Simulation summary

Formula; Space group; Case; Theory; Remark; Result
ZrCl4 adsorbed on bare MgO(100); -; coverage 0.71 per nm², intact; HSE06-D3//r²SCAN+rVV10; "not checked against measurements; a bond of the surface opens"; adsorption energy E_ads (negative = exothermic) -2.95 eV
bare Mo(110) versus methylated amorphous SiO2 (a model of SiOCH), with 2.8 Si-CH3 and 1.4 OH per nm²; -; "initial uptake of bis(ethylcyclopentadienyl)ruthenium after the inhibitor aniline (100 Pa; a layer with a one-molecule gap in each cell wherever it stays), precursor at 10 Pa"; transition-state theory on optB88-vdW//r²SCAN+rVV10 (no better than guessing on published processes); "r2SCAN+rVV10 missed its lab check on sticking probabilities; first steps on ideal surfaces, not a film's selectivity; one patch of a glass that a learned potential made; the slab may have a lower form; this approach missed its lab check on selectivity; uptake on SiOCH is rough"; "log10 of the Mo(110)/SiOCH uptake rate ratio at 250 °C 14.7; log10 of the Mo(110)/SiOCH uptake rate ratio at 350 °C 12.4"
fcc Ir(111)/Ir(111) interface with 12.1 × 10¹⁴ H atoms/cm² between the two sides; -; listed from the bottom up, close-packed rows parallel, the two leads aligned; r²SCAN + Landauer transport; "this method missed its lab check on sharp joins of pure metals; an idealized interface"; "specific resistance (resistance × area) 0.287 fΩ m²; mean electron reflectance 35.2 %; ballistic Landauer conductance per unit area 1.228 ×10¹⁵ S/m²"
the gas-phase ligand exchange SiF4 + Al(CH3)3 → SiF3CH3 + Al(CH3)2F; -; -; ωB97M-V//ωB97X-D3(BJ); not checked against measurements; activation enthalpy at 298 K relative to the separated reactants on the singlet surface 22.1 kJ mol⁻¹
Rh; Fm-3m; random distribution of interstitial nitrogen, 12.0 per 100 lattice sites; DFT-PBEsol; -; density of states at the Fermi level 1.5 states/(eV atom)
cation-deficient wurtzite Al0.67Sc0.33N with 4.17% of cation sites vacant to compensate Si on 12.5% of cation sites; -; stress-free, one quasi-random Al24Sc16Si6N48 cell, single domain; DFT-PBEsol; not checked against measurements; "elastic constant C11 271 GPa; elastic constant C12 133 GPa; elastic constant C13 115 GPa; elastic constant C33 200 GPa; elastic constant C44 87 GPa"
Si3N4; P63/m; β-Si3N4-type structure, in tension along [2-1-10], other stresses relaxed; DFT-PBEsol; -; "true stress at 15% elongation 45.1 GPa; true stress at 17.5% elongation 50.4 GPa; true stress at 20% elongation 54.1 GPa; true stress at 20.3% elongation 54.4 GPa"
low-density amorphous InGaZnO4 (4.75 g/cm³); -; "O atom (bonded to 2 In and 2 Zn; 3.28 Å from the defect) at interstitial H (charge +1; as a hydroxyl; nearest metals Zn at 2.4 Å, In at 2.5 Å, Zn at 2.8 Å, Zn at 2.9 Å and Ga at 3.2 Å)"; HSE06 on r²SCAN geometries; "such values missed their lab check; a learned potential made the glass; includes a lasting rearrangement of the glass"; C_Q (e²qQ/h) of ¹⁷O 2.16 MHz
an O vacancy with added 2 H near the interface of amorphous HfO2 on amorphous In3GaZn2O8; -; 0.5 Å into the amorphous In3GaZn2O8 from interface 2; TASK; "one site in one model; shallow levels aren't counted; the passivant doesn't stay bonded at the defect; the defect moves or rebonds away from this site; its depth differs with its charge"; "stable charge state at the a-In3GaZn2O8 VBM 4 e; charge state of lowest formation energy at the conduction band minimum of amorphous In3GaZn2O8 2 e"
bare Si(100), with buckled dimers (p(2×2)); -; "surface Si atom (bonded to 3 Si, and to O of the adsorbate; 0.3 Å below the adsorbate-free surface's top heavy atom) beside reacted WOCl4 (split into Cl2OW (on Si) and 2 × Cl (on Si)), coverage 0.85 per nm²"; HSE06 ΔSCF on r²SCAN+rVV10 geometries; "its lab check passed, but had no case like this; other products may be lower"; "Si 2p3/2 binding energy (referenced to the vacuum level of the adsorbate-free surface, calibrated to one measured line) 105.52 eV; EB(Si 2p3/2) − EB(substrate Si 2p3/2) 1.23 eV"
gaseous RuF2(OH)⁻; -; quintet, anion of: difluoro(hydroxo)ruthenium; PBE0-D3(BJ)//ωB97X-D3(BJ); a ground state's spin is unsure; triplet–quintet electronic energy gap, E(triplet) − E(quintet) 0.02 eV
sinoite (Si2N2O); -; Cr_Si defect, in its lowest form at each charge; DD-r²SCAN; "the supercell may bias an open shell's anisotropy; not checked against measurements"; "strain derivative of the defect formation energy, dE_f/dε, for biaxial tension in the (001) plane, q = -1, EF at the VBM -196 meV/%; strain derivative of the defect formation energy under uniaxial tension along [100], charge state -1, Fermi level at the VBM -116 meV/%"
amorphous In-Ga-O (In:Ga = 1:2) containing one interstitial N2 molecule; -; at a site beside a void where it rests at charge 0 as an N2 molecule, with N bonded to no metal, and N bonded to no metal, Fermi level at the conduction band minimum, against N2 gas; HSE06 (relaxed in HSE06); "a learned potential made the glass; not checked against measurements; without dispersion; one site in one model"; formation energy in charge state 0 2.46 eV
the reaction SiI3N(C(CH3)(NCH(CH3)2))(CH(CH3)2)* → iPr-amd* + SiI3* on Ni-terminated δ-Ni2Si(100) (axes b < a < c); -; iPr-amd: N,N'-diisopropylacetamidinate; RPBE//rev-vdW-DF2; "a lower, chelated state may have been missed; the path may rise further; only an estimate, as no saddle converged; further bonds break past the saddle; the reactant is unbound in this method, so this means little"; activation barrier relative to the adsorbed reactant 0.03 eV
the aqueous equilibrium [Ni(H2O)6]²⁺ + C4H4O6²⁻ ⇌ [Ni(C4H4O6)(H2O)5] + H2O; -; ligand, in any protonation state: L-tartrate; ωB97M-V/SMD//B3LYP-D4 with no outer waters; "this method missed its lab check; the method's mean absolute error on like measurements is 8.1 log units"; "log10 of the complex formation constant at 25 °C 10.2; standard Gibbs energy of reaction (ΔrG°) at 25 °C -58.1 kJ mol⁻¹"
α-Ga2O3; -; P_O defect, charge -1; DFT-HSE06; -; "on-site IFC of P (softest axis) 14.2 eV/Å²; intermediate principal on-site spring constant k_mid of phosphorus 26.7 eV/Å²; on-site IFC of P (stiffest axis) 33.9 eV/Å²"
the Al adatom on Al-terminated I4/mmm Al4Ca(101); -; ideal cut, lowest-energy termination; RPBE; "not checked against measurements; this ideal face wouldn't be stable in equilibrium"; ΔEf^eff vs. stoichiometric bulk at 300 °C -0.16 eV
bare Co(0001); -; "HfCl4 adsorbed on a full inhibitor layer of bis(dimethylamino)dimethylsilane (bound by SiMe2(NMe2)2 → SiC6H17N2* + ½ H2; 0.7 per nm²), 1.47 nm² cell"; optB88-vdW//r²SCAN+rVV10; not checked against measurements; adsorption energy for molecular (undissociated) adsorption, negative if favourable -2.10 eV
a-HfO2/a-Al2O3 stack; -; "Hf atom (bonded to 6 O at 1.90 to 2.28 Å; 2.0 Å from the defect's centre; 0.4 Å into the amorphous HfO2 from the interface) at an O vacancy (charge +2; 0.5 Å into the amorphous Al2O3 from the interface) in a stack"; r²SCAN ΔSCF on HSE06 geometries; "atoms' shifts narrowly missed their lab check; one small model of the interface; includes a wider rearrangement of the stack; the frozen core made Hf's shifts 21% too large in test molecules"; Hf 4f BE shift vs. the same atom without the defect 0.01 eV
isolated neutral Ti–Cd atom pair; -; lowest electronic state found, relative to the separate atoms; scalar-relativistic Hartree-Fock; "not checked against measurements; the basis may hold a barely bound electron too tightly"; pair potential V(r) at r = 0.25 Å 10827.6 eV
otherwise clean GaN(11-20) surface; -; "reaction NH3(g) + CH3* → NH2* + CH4(g) (exchange with a surface group; the molecule's H atom bonds to the surface group's C atom, and the rest of the molecule stays on the surface) at a surface Ga atom, a neighbouring N bears H, 1.14 nm² cell"; RPBE//r²SCAN+rVV10; "not checked against measurements; the products lie above the transition state; the saddle covers only part of the step"; "activation energy from the adsorbed state 1.75 eV; ETS − E(separated reactants) 0.72 eV; maximum uphill energy along the full pathway through desorption, from any state to any later one 1.75 eV"
Sc3SnC; Pm-3m; r2SCAN structure; DFT-HSE06; -; "specific Sharvin conductance, (001) plane 0.411 ×10¹⁵ S/m²; specific Sharvin conductance, (110) plane 0.360 ×10¹⁵ S/m²; specific Sharvin conductance, (111) plane 0.364 ×10¹⁵ S/m²"
Sr2Pd; Pnma; r2SCAN structure, axes b < a < c; HSE06 + Boltzmann transport with a constant mean free path; the same calculation in r2SCAN missed its lab check; "effective carrier density derived from the magnitude of the averaged Hall coefficient at 295 K 0.542 ×10²² cm⁻³; μ_Hall/ℓ (T = 295 K, MFP ℓ in nm) 3.06 cm² V⁻¹ s⁻¹"
amorphous Ta2O5 with 4.7 OH per nm²; -; "reaction MoCl5 → MoCl4* + Cl* at a full inhibitor layer of (dimethylamino)trimethylsilane (bound by SiMe3(NMe2) + H* → SiC3H9* + C2H7N; 3.9 per nm²), 1.27 nm² cell, gas at 10 Pa"; transition-state theory on rev-vdW-DF2//r²SCAN+rVV10; "not checked against measurements; from a constrained structure, not a true saddle; includes a rearrangement of the surface; one patch of a glass that a learned potential made; the final products' energy is unknown; the slab has a lower form; with estimated vibrations"; "log10 of the site-normalised net rate (s⁻¹) at 250 °C, parallel reactions not considered -29.1; log10 of the site-normalised net rate (s⁻¹) at 400 °C, parallel reactions not considered -22.6; log10 of the site-normalised net rate (s⁻¹) at 550 °C, parallel reactions not considered -18.5"
isolated neutral Mn–Te atom pair; -; lowest electronic state found, relative to the separate atoms; scalar-relativistic ωB97M-V; not checked against measurements; "pair potential V(r) at r = 0.3 Å 8213.1 eV; pair potential V(r) at r = 0.35 Å 5550.0 eV; pair potential V(r) at r = 0.4 Å 3893.6 eV; pair potential V(r) at r = 0.45 Å 2817.2 eV; pair potential V(r) at r = 0.5 Å 2048.4 eV; pair potential V(r) at r = 0.6 Å 1101.0 eV"
reaction Ru(C2H5)Cp(CO)2* → Ru(CH3CH)Cp(CO)2* + H* on Ru(0001) precovered with 1.9 (Cp) per nm²; -; 1.59 nm² cell; harmonic transition-state theory on RPBE//rev-vdW-DF2; "may be too fast, as any rise to the separated fragments isn't counted; the reactant is unbound in this method, so this means little"; "log10 of the forward rate constant in s⁻¹ at 200 °C 7.3; log10 of the forward rate constant in s⁻¹ at 300 °C 8.4; log10 of the forward rate constant in s⁻¹ at 400 °C 9.1"
NiSi(111) slab with one B atom substituted at the Ni site 1.7 Å below its Ni/Si-terminated surface; -; axes b < a < c, B relaxes off the site; rev-vdW-DF2; -; "vertical offset of B above the highest atoms of the clean substrate -0.26 Å; off-site relaxation distance of boron 2.25 Å; closest boron–silicon contact distance 2.04 Å; closest boron–nickel contact distance 2.06 Å; net Bader charge of B -0.98 e; maximum host-atom displacement 0.33 Å"
LaIrGe; I41md; r2SCAN structure; r²SCAN + spin-orbit coupling; -; "specific Sharvin conductance, (001) plane 0.186 ×10¹⁵ S/m²; specific Sharvin conductance, (100) plane 0.219 ×10¹⁵ S/m²; specific Sharvin conductance, (110) plane 0.216 ×10¹⁵ S/m²; specific Sharvin conductance, (101) plane 0.223 ×10¹⁵ S/m²; specific Sharvin conductance, (111) plane 0.218 ×10¹⁵ S/m²"
non-polar orthorhombic Hf0.5Zr0.5O2 (space group Pbcn) co-doped with 12.5 cat.% Sc and 12.5 cat.% Nb; -; stress-free, one quasi-random Hf12Zr12Sc4Nb4O64 cell; DFT (LDA); not checked against measurements; theoretical energy band gap (counting any defect levels) 3.64 eV
amorphous In-Ga-Zn oxide (In:Ga:Zn = 3:1:1); -; O atom (bonded to 4 In at 2.12 to 2.37 Å), defect-free, quenched sample 1; DFT-r2SCAN; "such values missed their lab check; a learned potential made the glass"; "C_Q (e²qQ/h) of ¹⁷O -2.73 MHz; quadrupolar asymmetry parameter ηQ 0.59"
clean amorphous HfO2 surface; -; reaction Hf* + 2 BBr3(g) → [2 B in Hf's place, with 2 Br adsorbed]* + HfBr4(g) at a top Hf atom (originally bonded to 5 O), 1.19 nm² cell; r²SCAN+rVV10; "not checked against measurements; one patch of a glass that a learned potential made; the new atom lies far from the old one's site"; reaction energy of the conversion -4.85 eV
AlN(0001) with 3 OH + 1 H2O per four top-layer Al atoms, one on each; -; etch step *Al + *OH + HF(g) + NH3(g) → *Al-F + H2O(g) + NH3(g) (HF turning OH into H2O, with NH3 as the proton's relay), 1.00 nm² cell; HSE06-D3(BJ)//r²SCAN+rVV10; "not checked against measurements; a barrierless path may exist; a better way to the gas may need less; a higher saddle may lie on the way; other bonds change too; the polar slab has an unscreened field; the saddle covers only a later part of the step; the surface is metastable, as it has a lower form"; largest forward energy span between any two states of the reaction profile, including desorption 1.40 eV